DFT results

With DFT-r2SCAN, we obtain for MgSeO [P213] (remark: doubtful: two programs disagree under PBEsol) an energy of mixing from MgO2 and MgSe2 in the Pa-3 structure of 25.81 meV/atom.